Within r²SCAN+rVV10, HfCl4 adsorbed on a full inhibitor layer of trimethylamine (bound by NMe3 → C3H8N* + ½ H2; 3.4 per nm²) on bare (110) face of tungsten (A = 1.48 nm² per cell) (remark: it binds more strongly between the inhibitors) is found to have a shortest distance from the molecule's Hf to an inhibitor's H of 2.97 angstrom, a precursor Hf height above the top non-hydrogen atom of the undisturbed layer of 2.9 angstrom and a Bader charge of the adsorbate of -0.19 e.